With r²SCAN+rVV10, we obtain for Sn₂InBr₅ (space group I4/mcm) (remark: has imaginary modes; without LO-TO splitting) a maximum zone-center phonon frequency (no LO-TO splitting) of 174 cm^-1.
With DFT (r2SCAN), we obtain for Ca₅Si₂N₆ (space group C2/m) (at 600 K) a lattice heat conductivity of 1.5 W m⁻¹ K⁻¹, an isotope-pure lattice thermal conductivity (LTC) of 1.5 W m⁻¹ K⁻¹, a lattice thermal conductivity at a grain size of 100 nm of 1.5 W m⁻¹ K⁻¹, a lattice thermal diffusivity αL of 0.56 mm²/s, a CV per unit volume of 2.68 MJ/(m³ K) and a heat-capacity-weighted phonon–phonon linewidth in per cent of frequency of 7.1.